First-principles data

Within r²SCAN + spin-orbit coupling, electrons in the conduction band of Ca2Ta2O7 (calcium pyrotantalate) (space group Fd-3m, No. 227) is found to have a Seebeck coefficient at 900 K (doping 1e+18 per cm³) of -752 μV/K, a Seebeck coefficient at 900 K (doping 1e+19 per cm³) of -554 μV/K, a Seebeck coefficient at 900 K (doping 1e+20 per cm³) of -357 μV/K and a Seebeck coefficient at 900 K (doping 1e+21 per cm³) of -171 μV/K.
Electrons in the conduction band of ZnMoO4 (zinc molybdenum oxide) (space group P2/c, No. 13) was studied in HSE06 + spin-orbit coupling, where its Seebeck coefficient at 900 K (doping 1e+18 per cm³) equals -683 μV/K, its Seebeck coefficient at 900 K (doping 1e+19 per cm³) equals -485 μV/K, its Seebeck coefficient at 900 K (doping 1e+20 per cm³) equals -291 μV/K and its Seebeck coefficient at 900 K (doping 1e+21 per cm³) equals -125 μV/K.
Electrons in the conduction band of BaSn2S5 (space group Pccn, No. 56) was studied in HSE06 + spin-orbit coupling, where its Seebeck coefficient at 900 K (doping 1e+18 per cm³) equals -592 μV/K, its Seebeck coefficient at 900 K (doping 1e+19 per cm³) equals -396 μV/K, its Seebeck coefficient at 900 K (doping 1e+20 per cm³) equals -218 μV/K and its Seebeck coefficient at 900 K (doping 1e+21 per cm³) equals -101 μV/K.
Within HSE06 + spin-orbit coupling, electrons in the conduction band of MgB2C2 (space group Cmce, No. 64) is found to have a Seebeck coefficient at 900 K (doping 1e+18 per cm³) of -728 μV/K, a Seebeck coefficient at 900 K (doping 1e+19 per cm³) of -530 μV/K, a Seebeck coefficient at 900 K (doping 1e+20 per cm³) of -335 μV/K and a Seebeck coefficient at 900 K (doping 1e+21 per cm³) of -160 μV/K.
Within HSE06 + spin-orbit coupling, holes in Al2TeS2 (space group I41md) is found to have a Seebeck coefficient at 900 K (doping 1e+18 per cm³) of 798 μV/K, a Seebeck coefficient at 900 K (doping 1e+19 per cm³) of 600 μV/K, a Seebeck coefficient at 900 K (doping 1e+20 per cm³) of 402 μV/K and a Seebeck coefficient at 900 K (doping 1e+21 per cm³) of 204 μV/K.
Holes in NaAlSi2O6 jadeite was studied in r²SCAN + spin-orbit coupling (remark: The holes are so heavy that they may hop rather than move in bands, which the calculation assumes), where its Seebeck coefficient at 900 K (doping 1e+18 per cm³) equals 890 μV/K, its Seebeck coefficient at 900 K (doping 1e+19 per cm³) equals 691 μV/K, its Seebeck coefficient at 900 K (doping 1e+20 per cm³) equals 493 μV/K and its Seebeck coefficient at 900 K (doping 1e+21 per cm³) equals 296 μV/K.
Electrons in the conduction band of Ba3ZnON2 (space group P4/mmm, No. 123) was studied in r²SCAN + spin-orbit coupling (remark: The undoped crystal's own electrons and holes change the coefficient by 10 μV/K or more up to 10¹⁸ per cm³ at 600 K and up to 10¹⁹ at 900 K, and the second set's often at heavier doping and lower temperature too. Those values hang on the gap, and on giving electrons and holes the same relaxation time. r2SCAN usually makes a gap too narrow. HSE06 gives these bands a gap of 1.21 eV), where its Seebeck coefficient at 900 K (doping 1e+18 per cm³) equals -180 μV/K, its Seebeck coefficient at 900 K (doping 1e+19 per cm³) equals -354 μV/K, its Seebeck coefficient at 900 K (doping 1e+20 per cm³) equals -259 μV/K and its Seebeck coefficient at 900 K (doping 1e+21 per cm³) equals -104 μV/K.
Electrons in Bi2GeSe4 (space group R-3m) was studied in HSE06 + spin-orbit coupling, where its Seebeck coefficient at 900 K (doping 1e+18 per cm³) equals -21 μV/K, its Seebeck coefficient at 900 K (doping 1e+19 per cm³) equals -195 μV/K and its Seebeck coefficient at 900 K (doping 1e+20 per cm³) equals -134 μV/K.
Within r²SCAN + spin-orbit coupling, holes in SrCaYBiO6 (space group P-1, No. 2) is found to have a Seebeck coefficient at 900 K (doping 1e+18 per cm³) of 875 μV/K, a Seebeck coefficient at 900 K (doping 1e+19 per cm³) of 676 μV/K, a Seebeck coefficient at 900 K (doping 1e+20 per cm³) of 478 μV/K and a Seebeck coefficient at 900 K (doping 1e+21 per cm³) of 282 μV/K.
Electrons in SrZrSi2O7 (space group P21/c) was studied in r²SCAN + spin-orbit coupling (remark: The electrons are so heavy that they may hop rather than move in bands, which the calculation assumes), where its Seebeck coefficient at 900 K (doping 1e+18 per cm³) equals -802 μV/K, its Seebeck coefficient at 900 K (doping 1e+19 per cm³) equals -604 μV/K, its Seebeck coefficient at 900 K (doping 1e+20 per cm³) equals -406 μV/K and its Seebeck coefficient at 900 K (doping 1e+21 per cm³) equals -207 μV/K.
Holes in ScVO4 (scandium orthovanadate) (space group Cmcm, No. 63) was studied in HSE06 + spin-orbit coupling, where its Seebeck coefficient at 900 K (doping 1e+18 per cm³) equals 812 μV/K, its Seebeck coefficient at 900 K (doping 1e+19 per cm³) equals 614 μV/K, its Seebeck coefficient at 900 K (doping 1e+20 per cm³) equals 416 μV/K and its Seebeck coefficient at 900 K (doping 1e+21 per cm³) equals 217 μV/K.
Within r²SCAN + spin-orbit coupling, holes in CaMg2WN4 (space group Pmn21) is found to have a Seebeck coefficient at 900 K (doping 1e+18 per cm³) of 871 μV/K, a Seebeck coefficient at 900 K (doping 1e+19 per cm³) of 673 μV/K, a Seebeck coefficient at 900 K (doping 1e+20 per cm³) of 475 μV/K and a Seebeck coefficient at 900 K (doping 1e+21 per cm³) of 276 μV/K.
Holes in lakargiite (calcium zirconium oxide) was studied in HSE06 + spin-orbit coupling, where its Seebeck coefficient at 900 K (doping 1e+18 per cm³) equals 904 μV/K, its Seebeck coefficient at 900 K (doping 1e+19 per cm³) equals 706 μV/K, its Seebeck coefficient at 900 K (doping 1e+20 per cm³) equals 508 μV/K and its Seebeck coefficient at 900 K (doping 1e+21 per cm³) equals 316 μV/K.
Within r²SCAN + spin-orbit coupling, holes in PdSe (palladium monoselenide) (space group P4_2/m, No. 84) (remark: The undoped crystal's own electrons and holes change the coefficient by 10 μV/K or more up to 10²⁰ per cm³ at 300 K, up to 10²¹ at 600 K and up to 10²¹ at 900 K, and the second set's often at heavier doping and lower temperature too. Those values, of which some even have their sign reversed, hang on the overlap, and on giving electrons and holes the same relaxation time. r2SCAN can close a real gap. HSE06 gives these bands a gap of 0.29 eV) is found to have a Seebeck coefficient at 900 K (doping 1e+18 per cm³) of -38 μV/K, a Seebeck coefficient at 900 K (doping 1e+19 per cm³) of -36 μV/K, a Seebeck coefficient at 900 K (doping 1e+20 per cm³) of -15 μV/K and a Seebeck coefficient at 900 K (doping 1e+21 per cm³) of 87 μV/K.
Holes in Li8N2Te (space group I4_1md, No. 109) was studied in HSE06 + spin-orbit coupling, where its Seebeck coefficient at 900 K (doping 1e+18 per cm³) equals 747 μV/K, its Seebeck coefficient at 900 K (doping 1e+19 per cm³) equals 549 μV/K, its Seebeck coefficient at 900 K (doping 1e+20 per cm³) equals 353 μV/K and its Seebeck coefficient at 900 K (doping 1e+21 per cm³) equals 172 μV/K.
Within HSE06 + spin-orbit coupling, holes in Na2W4O13 (sodium tetratungstate) (space group C2/m, No. 12) is found to have a Seebeck coefficient at 900 K (doping 1e+18 per cm³) of 784 μV/K, a Seebeck coefficient at 900 K (doping 1e+19 per cm³) of 586 μV/K, a Seebeck coefficient at 900 K (doping 1e+20 per cm³) of 388 μV/K and a Seebeck coefficient at 900 K (doping 1e+21 per cm³) of 190 μV/K.
Within HSE06 + spin-orbit coupling, electrons in the conduction band of ZrSnF6 (space group Fm-3m, No. 225) is found to have a Seebeck coefficient at 900 K (doping 1e+18 per cm³) of -762 μV/K, a Seebeck coefficient at 900 K (doping 1e+19 per cm³) of -563 μV/K, a Seebeck coefficient at 900 K (doping 1e+20 per cm³) of -366 μV/K and a Seebeck coefficient at 900 K (doping 1e+21 per cm³) of -172 μV/K.
Electrons in the conduction band of Zr(HPO3)2 (zirconium phosphite) (space group P-3, No. 147) was studied in HSE06 + spin-orbit coupling, where its Seebeck coefficient at 900 K (doping 1e+18 per cm³) equals -745 μV/K, its Seebeck coefficient at 900 K (doping 1e+19 per cm³) equals -548 μV/K, its Seebeck coefficient at 900 K (doping 1e+20 per cm³) equals -354 μV/K and its Seebeck coefficient at 900 K (doping 1e+21 per cm³) equals -190 μV/K.
Within HSE06, holes in DyAgTe2 (space group P-42_1m, No. 113) is found to have a Seebeck coefficient at 900 K (doping 1e+18 per cm³) of 588 μV/K, a Seebeck coefficient at 900 K (doping 1e+19 per cm³) of 394 μV/K, a Seebeck coefficient at 900 K (doping 1e+20 per cm³) of 228 μV/K and a Seebeck coefficient at 900 K (doping 1e+21 per cm³) of 126 μV/K.
Within HSE06 + spin-orbit coupling, electrons in the conduction band of BiV3O9 (space group C222_1, No. 20) (remark: The electrons are so heavy that they may hop rather than move in bands, which the calculation assumes) is found to have a Seebeck coefficient at 900 K (doping 1e+18 per cm³) of -794 μV/K, a Seebeck coefficient at 900 K (doping 1e+19 per cm³) of -595 μV/K, a Seebeck coefficient at 900 K (doping 1e+20 per cm³) of -396 μV/K and a Seebeck coefficient at 900 K (doping 1e+21 per cm³) of -195 μV/K.
Electrons in the conduction band of SrSi(AsO4)2 (space group C2/m, No. 12) was studied in r²SCAN + spin-orbit coupling, where its Seebeck coefficient at 900 K (doping 1e+18 per cm³) equals -543 μV/K, its Seebeck coefficient at 900 K (doping 1e+19 per cm³) equals -346 μV/K and its Seebeck coefficient at 900 K (doping 1e+20 per cm³) equals -163 μV/K.
Electrons in the conduction band of CdZr4(PO4)6 (space group R-3, No. 148) was studied in HSE06 + spin-orbit coupling (remark: The electrons are so heavy that they may hop rather than move in bands, which the calculation assumes), where its Seebeck coefficient at 900 K (doping 1e+18 per cm³) equals -764 μV/K, its Seebeck coefficient at 900 K (doping 1e+19 per cm³) equals -565 μV/K, its Seebeck coefficient at 900 K (doping 1e+20 per cm³) equals -367 μV/K and its Seebeck coefficient at 900 K (doping 1e+21 per cm³) equals -172 μV/K.
Within HSE06 + spin-orbit coupling, holes in CaMg5Se6 (space group C2/m) is found to have a Seebeck coefficient at 900 K (doping 1e+18 per cm³) of 692 μV/K, a Seebeck coefficient at 900 K (doping 1e+19 per cm³) of 494 μV/K, a Seebeck coefficient at 900 K (doping 1e+20 per cm³) of 299 μV/K and a Seebeck coefficient at 900 K (doping 1e+21 per cm³) of 131 μV/K.
Within r²SCAN + spin-orbit coupling, electrons in the conduction band of Ca2Pd2Ge (space group Fdd2, No. 43) (remark: The undoped crystal's own electrons and holes change the coefficient by 10 μV/K or more up to 10²¹ per cm³ at 300 K, up to 10²¹ at 600 K and up to 10²¹ at 900 K, and the second set's often at heavier doping and lower temperature too. Those values hang on the overlap, and on giving electrons and holes the same relaxation time. HSE06 gives these bands no gap) is found to have a Seebeck coefficient at 900 K (doping 1e+18 per cm³) of -1 μV/K, a Seebeck coefficient at 900 K (doping 1e+19 per cm³) of -1 μV/K, a Seebeck coefficient at 900 K (doping 1e+20 per cm³) of -4 μV/K and a Seebeck coefficient at 900 K (doping 1e+21 per cm³) of -24 μV/K.
Electrons in the conduction band of Ag5AsSe4 (space group P1, No. 1) was studied in HSE06 + spin-orbit coupling, where its Seebeck coefficient at 900 K (doping 1e+18 per cm³) equals -645 μV/K, its Seebeck coefficient at 900 K (doping 1e+19 per cm³) equals -448 μV/K, its Seebeck coefficient at 900 K (doping 1e+20 per cm³) equals -262 μV/K and its Seebeck coefficient at 900 K (doping 1e+21 per cm³) equals -114 μV/K.
Electrons in BaZnCr2O8 (space group R-3) was studied in HSE06 + spin-orbit coupling (remark: The electrons are so heavy that they may hop rather than move in bands, which the calculation assumes), where its Seebeck coefficient at 900 K (doping 1e+18 per cm³) equals -842 μV/K, its Seebeck coefficient at 900 K (doping 1e+19 per cm³) equals -644 μV/K, its Seebeck coefficient at 900 K (doping 1e+20 per cm³) equals -445 μV/K and its Seebeck coefficient at 900 K (doping 1e+21 per cm³) equals -247 μV/K.
Electrons in the conduction band of Rb2BaMo2O8 (space group R-3m, No. 166) was studied in HSE06 + spin-orbit coupling, where its Seebeck coefficient at 900 K (doping 1e+18 per cm³) equals -815 μV/K, its Seebeck coefficient at 900 K (doping 1e+19 per cm³) equals -617 μV/K, its Seebeck coefficient at 900 K (doping 1e+20 per cm³) equals -419 μV/K and its Seebeck coefficient at 900 K (doping 1e+21 per cm³) equals -223 μV/K.
Within r²SCAN + spin-orbit coupling, holes in Sr6Mg7H26 (space group C2/m) is found to have a Seebeck coefficient at 900 K (doping 1e+18 per cm³) of 711 μV/K, a Seebeck coefficient at 900 K (doping 1e+19 per cm³) of 513 μV/K, a Seebeck coefficient at 900 K (doping 1e+20 per cm³) of 314 μV/K and a Seebeck coefficient at 900 K (doping 1e+21 per cm³) of 111 μV/K.
Electrons in Ba2AlSbO6 (space group Fm-3m) was studied in HSE06 + spin-orbit coupling, where its Seebeck coefficient at 900 K (doping 1e+18 per cm³) equals -473 μV/K, its Seebeck coefficient at 900 K (doping 1e+19 per cm³) equals -278 μV/K and its Seebeck coefficient at 900 K (doping 1e+20 per cm³) equals -111 μV/K.
Within r²SCAN + spin-orbit coupling, holes in AgGeBO4 (space group I-4, No. 82) is found to have a Seebeck coefficient at 900 K (doping 1e+18 per cm³) of 854 μV/K, a Seebeck coefficient at 900 K (doping 1e+19 per cm³) of 656 μV/K, a Seebeck coefficient at 900 K (doping 1e+20 per cm³) of 457 μV/K and a Seebeck coefficient at 900 K (doping 1e+21 per cm³) of 257 μV/K.
Within r²SCAN + spin-orbit coupling, electrons in the conduction band of Ba2HfSe4 (space group I4/mmm, No. 139) (remark: The undoped crystal's own electrons and holes change the coefficient by 10 μV/K or more up to 10¹⁸ per cm³ at 900 K, and the second set's often at heavier doping and lower temperature too. Those values hang on the gap, and on giving electrons and holes the same relaxation time. r2SCAN usually makes a gap too narrow. HSE06 gives these bands a gap of 1.12 eV) is found to have a Seebeck coefficient at 900 K (doping 1e+18 per cm³) of -378 μV/K, a Seebeck coefficient at 900 K (doping 1e+19 per cm³) of -326 μV/K and a Seebeck coefficient at 900 K (doping 1e+20 per cm³) of -137 μV/K.
Within HSE06 + spin-orbit coupling, electrons in Ba5Sb2O2 (space group P4/mmm) is found to have a Seebeck coefficient at 900 K (doping 1e+18 per cm³) of -386 μV/K, a Seebeck coefficient at 900 K (doping 1e+19 per cm³) of -302 μV/K and a Seebeck coefficient at 900 K (doping 1e+20 per cm³) of -135 μV/K.